DFT results

GaTi4C2O (P-6m2); OFR2; formation energy -1.40 eV atom⁻¹
Ca2HgO2Cl2 (C2/m); r²SCAN; formation energy -2.27 eV atom⁻¹
In2P2SnO8 (P-3); rev-vdW-DF2; formation energy -1.91 eV atom⁻¹
NbNa2CsSe4 (I-42m); PET-MAD-S 1.6+D3(BJ) (machine-learned potential); formation energy -1.23 eV atom⁻¹
NiGe2P3 (Cm); AM05 (remark: doubtful: it includes the strain energy of another functional's geometry); formation energy -0.12 eV atom⁻¹
stishovite (SiO2) (P42/mnm); r²SCAN; formation energy -2.92 eV atom⁻¹ [expt.: formation enthalpy -874.4 kJ/mol, or -3.0207 eV/atom (stishovite, 298 K)]
CrAuS2 (P2/c); HSE06 (remark: not the ground state); formation energy -0.71 eV atom⁻¹
TlInF6 (R-3); mBEEF; formation energy -2.32 eV atom⁻¹